First-principles data

- gaseous Pd(acac)2⁺, cation of: bis(acetylacetonato)palladium: ωB97M-V//ωB97X-D3(BJ) lowest-energy spin multiplicity 2